We ran HSE on the Pb_Ge defect in Cu2GeS3 (Imm2, No. 44) (1 in 5) and found that its density of electronic states g(E) within roughly 0.4 eV on either side of the Fermi level is 0.144 states/eV per atom. We ran PBEsol+D3(BJ) on the neutral As_i defect in ordered GaAs0.125Sb0.875 (Amm2, No. 38) (32-atom cell) (remark: doubtful: the moment doesn't fit the electron count, so bands are partly filled on this k-mesh) and found that its net spin magnetisation per cell is 0.656 μ_B and its largest on-site spin moment is 0.350 μ_B. When Co2HfSiGe (Cmcm) is calculated with r²SCAN, the formation energy per atom is -0.52 eV/atom. We ran HSE on the neutral Li_i defect in Ba3InS4Cl (I4/mcm, No. 140) (36-atom cell) and found that its theoretical widest gap in the density of states around EF is 2.363 eV, its theoretical HOMO-LUMO energy gap ΔEHL is 0.947 eV, its net spin magnetisation per cell is 1 μ_B and its largest on-site spin moment is 0.156 μ_B.